Formula & Functional & Valence-band offset (film minus the substrate) [eV] & Conduction-band offset (film minus the substrate) [eV] \\
\hline
tetragonal LaOF(100)/cubic HfO$_2$(110) junction & r2SCAN+rVV10 with HSE06 band edges & -0.791 & 0.171 \\
P212121 BeO2H2(101) on R-3c Al2O3(0001) & r2SCAN+rVV10 with HSE06 band edges & -1.42 & -2.01 \\
cubic CdS(110)/tetragonal CdSnP$_2$(110) junction & r2SCAN+rVV10 with HSE06 band edges & -0.953 & -0.0421 \\
orthorhombic Sb$_2$Se$_3$(101)/cubic Cu$_3$TaS$_4$(110) junction & r2SCAN+rVV10 with HSE06 band edges & -0.287 & -1.79 \\